{"compound": "LiH₂N", "space_group": "P-42₁m, tetragonal", "method": "vdW-DF-C09", "energy relative to the I-4 structure [meV/atom]": 9.26}
{"compound": "WSeTe", "space_group": "P-6m2", "system": "+0.75% biaxial strain in the (0001) plane", "method": "PBE+D3(BJ)", "remark": "doubtful", "mean electronic relative permittivity": 15.51, "long-wavelength refractive index (mean over directions)": 3.938}
{"compound": "MgTl2N2", "space_group": "R-3m", "method": "LDA", "remark": "doubtful", "density of states within about 0.2 eV of the Fermi level [states/eV per atom]": 0.034}
{"compound": "2H delafossite copper indium oxide", "system": "[0001] axis strained uniaxially by +1%", "method": "HSE06", "theoretical smallest direct gap [eV]": 2.591}
{"compound": "NbTiV2O8", "space_group": "Pm", "method": "PBE", "formation energy [eV per atom]": -2.6}
{"compound": "Cd₂PI", "space_group": "R3m, rhombohedral", "method": "mBJ", "remark": "doubtful", "hole mass (harmonic mean over directions) [m_e]": 0.282}
{"compound": "Mn₂Rb₂CsF₇", "space_group": "I4/mmm, tetragonal", "method": "r2SCAN", "magnetic moment [μB per atom]": 0.0}
{"compound": "Zr₂AlKO₆", "space_group": "P4/mmm, tetragonal", "method": "PBEsol", "formation energy [eV per atom]": -2.4}